Ca2Ru2Si2C [C2/m] was studied in r2SCAN meta-GGA, where its E_f equals -0.62 eV per atom.

La8In [C2/m] was studied in r2SCAN meta-GGA, where its E_f equals -0.14 eV per atom.

RaMgPH [P3m1] was studied in r2SCAN meta-GGA, where its E_f equals -0.87 eV per atom.

CsCuPdF5 [Imma] was studied in r2SCAN+U, where its E_f equals -2.04 eV per atom.

Ni2MnTe3 [C2/m] was studied in r2SCAN meta-GGA, where its E_f equals -0.27 eV per atom.

ordered Hf0.75Zr0.25Zn [P4/mmm] was studied in r2SCAN meta-GGA, where its E_f equals -0.26 eV per atom.

Within r2SCAN meta-GGA, Rb2Ti(IO3)6 [R-3] is found to have an E_f of -0.90 eV per atom.

C22H36N6NiO2S4 [P-1] was studied in r2SCAN+rVV10, where its E_f equals -0.18 eV per atom.

Within r2SCAN meta-GGA, Zr3Se [P42/n] is found to have an E_f of -0.79 eV per atom.

Within r2SCAN meta-GGA, Sc2W3Si4 [P21/c] is found to have an E_f of -0.59 eV per atom.

Within r2SCAN+U, Cu5Mn2O10 [P-1] is found to have an E_f of -0.99 eV per atom.

YNi3Ge2 [C2/m] was studied in r2SCAN meta-GGA, where its E_f equals -0.62 eV per atom.

Within r2SCAN meta-GGA, YPdZnGe2 [I-4m2] is found to have an E_f of -0.69 eV per atom.

Within r2SCAN meta-GGA, Hf4CoNi3 [Pmm2] is found to have an E_f of -0.45 eV per atom.

K2Yb2BiAs [P4mm] was studied in r2SCAN+rVV10, where its E_f equals -0.88 eV per atom.

Within r2SCAN meta-GGA, CaY2Pd2 [P4/mbm] is found to have an E_f of -0.69 eV per atom.